DFT results

| Formula | Symmetry | System | Theory | Remark | Result |
|---|---|---|---|---|---|
| 4H-silicon carbide | - | vanadium on the silicon site neighboring magnesium on the silicon site, 4H polytype, charge 0, spin 1/2, on the hexagonal site of Si and the quasi-cubic site of Si, about C1 symmetry, nucleus: V with 4 C at 1.82 to 1.94 Å, part of the defect, 4.98 Å from the atom with the most spin | r2SCAN on HSE06 geometries | - | site spin magnetisation (Voronoi-cell integration) 0.001 electrons |
| monoclinic HfO2 | P21/c | Se on O's site, charge +1, spin 1/2, on the O site with 3 Hf at a mean 2.08 Å, about C1 symmetry, nucleus: Se with 2 O at 2.44 to 2.55 Å and 4 Hf at 2.49 to 2.91 Å, part of the defect and with the most spin | r2SCAN on HSE06 geometries | this charge is never the stable one | site spin magnetisation (Voronoi-cell integration) 0.515 electrons |
| GaAs (gallium arsenide) | - | hafnium on the gallium site (HfGa), charge 0, spin 1/2, about D2 symmetry, nucleus: Hf with 4 As at 2.58 to 2.59 Å, part of the defect and with the most spin | HSE06 | - | site spin magnetisation (Voronoi-cell integration) 0.639 electrons; site-projected net spin of s character (PAW sphere) 0.004 electrons; spin-up minus spin-down p occupation in the atom's PAW sphere 0.003 electrons; d contribution to the site's PAW-sphere spin magnetisation 0.447 electrons |
| β-Si3N4 | P63/m | Ge on Si's site next to Si on N's site, charge +2, spin 1/2, on the N site with 3 Si at a mean 1.74 Å, about Cs symmetry, nucleus: Si with 3 N at 1.72 to 1.75 Å, 2.5 Å from the atom with the most spin, mean of 2 alike | PBEsol on HSE06 geometries | - | site spin magnetisation (Voronoi-cell integration) 0.158 electrons |
| HfZrO4 | Pc | Ta on Hf's site, polar orthorhombic phase, Hf and Zr in alternate (001) planes, charge -1, spin 1, about C1 symmetry, nucleus: Zr with 7 O at 2.05 to 2.33 Å, 3.36 Å from the atom with the most spin | HSE06 | - | site spin magnetisation (Voronoi-cell integration) 0.039 electrons; site-projected net spin of s character (PAW sphere) 0.002 electrons; d contribution to the site's PAW-sphere spin magnetisation 0.029 electrons |
| Si (silicon) | - | chromium–zinc complex (Cr_i–Zn_Si), charge -1, spin 5/2, about C3v symmetry, nucleus: Si with 4 Si at 2.32 to 2.41 Å and 1 Cr at 2.51 Å, 2.51 Å from the atom with the most spin, mean of 3 alike | HSE06 | - | site spin magnetisation (Voronoi-cell integration) 0.089 electrons; site-projected net spin of s character (PAW sphere) -0.005 electrons; spin-up minus spin-down p occupation in the atom's PAW sphere 0.013 electrons; d contribution to the site's PAW-sphere spin magnetisation 0.011 electrons |
| baddeleyite (zirconium dioxide) | - | tantalum–magnesium complex (TaZr–MgZr), charge -2, spin 1/2, about C1 symmetry, nucleus: Zr with 7 O at 2.07 to 2.26 Å, 3.47 Å from the atom with the most spin | PBEsol on HSE06 geometries | - | site spin magnetisation (Voronoi-cell integration) 0.034 electrons |
| β-gallium(III) oxide | C2/m | lithium–calcium complex (LiGa–CaGa), charge -2, spin 1/2, on the Ga site with 4 O at a mean 1.84 Å and the Ga site with 6 O at a mean 2.00 Å, about C1 symmetry, nucleus: Ga with 4 O at 1.78 to 1.89 Å, 3.01 Å from the atom with the most spin | HSE06 | - | site spin magnetisation (Voronoi-cell integration) -0.001 electrons; spin-up minus spin-down p occupation in the atom's PAW sphere -0.001 electrons |
| cubic yttria | - | copper on the yttrium site (CuY), charge +2, spin 1, on the Y site with 6 O at a mean 2.28 Å, about C1 symmetry, nucleus: Cu with 4 O at 1.85 to 1.90 Å, part of the defect, 3.05 Å from the atom with the most spin | PBEsol on HSE06 geometries | a lower, rearranged state exists | site spin magnetisation (Voronoi-cell integration) 0.047 electrons |
| zinc-blende GeSi | - | vanadium at an interstitial site, an ordered alloy, charge +2, spin 3/2, about Td symmetry, nucleus: Si with 4 Ge at 2.40 Å, 6.07 Å from the atom with the most spin, mean of 12 alike | DD-PBE0 on HSE06 geometries | - | site spin magnetisation (Voronoi-cell integration) 0.005 electrons |
| AlN (aluminum nitride) | - | iron on the aluminum site (FeAl), charge +1, spin 2, about C3v symmetry, nucleus: Fe with 4 N at 1.89 to 1.91 Å, part of the defect and with the most spin | DD-PBE0 on HSE06 geometries | - | site spin magnetisation (Voronoi-cell integration) 3.669 electrons |
| Si2N2O (disilicon dinitride oxide) | Cmc2_1 | manganese on the silicon site (MnSi), charge -2, spin 5/2, about C1 symmetry, nucleus: Si with 1 O at 1.56 Å and 3 N at 1.75 Å, 3.13 Å from the atom with the most spin | r2SCAN on HSE06 geometries | - | site spin magnetisation (Voronoi-cell integration) 0.013 electrons |
| quartz (silica) | P3_221 | nitrogen–hafnium complex (NO–HfSi), charge +1, spin 1, about C1 symmetry, nucleus: Si with 3 O at 1.59 to 1.60 Å and 1 N at 1.81 Å, 1.81 Å from the atom with the most spin | HSE06 | - | site spin magnetisation (Voronoi-cell integration) 0.010 electrons; site-projected net spin of s character (PAW sphere) -0.007 electrons; spin-up minus spin-down p occupation in the atom's PAW sphere -0.011 electrons; d contribution to the site's PAW-sphere spin magnetisation 0.008 electrons |
| hexagonal lanthana | P-3m1 | iron on the lanthanum site (FeLa), charge +3, spin 2, about C1 symmetry, nucleus: La with 7 O at 2.31 to 2.71 Å, 6.01 Å from the atom with the most spin | r2SCAN on HSE06 geometries | this charge is never the stable one; a lower, rearranged state exists | site spin magnetisation (Voronoi-cell integration) 0.015 electrons |
| zircon-type hafnium silicate | - | nitrogen–nitrogen complex (NO–NO), charge +1, spin 1/2, about C1 symmetry, nucleus: Si with 3 O at 1.62 Å and 1 N at 1.76 Å, 2.56 Å from the atom with the most spin | DD-PBE0 on HSE06 geometries | a lower, rearranged state exists | site spin magnetisation (Voronoi-cell integration) 0.026 electrons |